First-principles data

Formula  Symmetry  System  Functional  Remark  Density of electronic states g(E) within roughly 0.4 eV on either side of the Fermi level [states/eV per atom]
AuAg$_2$  P$\bar{3}$m1  In$_\text{Ag}$, doped with 5.56% indium  DFT (PBEsol)  doubtful: the k-mesh, or the interpolation on it, may be too coarse  0.240
ruthenium dioxide (RuO$_2$)  Pa$\bar{3}$  neutral Vac$_\text{O}$, 24-atom supercell  DFT (PBEsol)  -  0.591
Pt$_3$S$_2$Se$_4$  C2/m  neutral Se$_\text{S}$, 27-atom supercell  DFT (LDA)  -  0.191
TiHfCN  R3m  neutral C-on-N antisite, 28-atom cell  DFT (PBEsol)  -  0.281
InH2F  P4/mmm  O substituting for F, 1 in 8  DFT (LDA)  -  0.099
C15 Mg$_2$La  -  Cd$_\text{Mg}$, substitution level 1/16  SCAN  -  0.878
ZnPb$_3$  Pm$\bar{3}$m  -  DFT (r2SCAN)  doubtful  0.493
In$_7$Bi  P$\bar{6}$m2  neutral Vac$_\text{In}$ (site 3 of 3), 24-atom supercell  PBE+D3(BJ)  -  0.526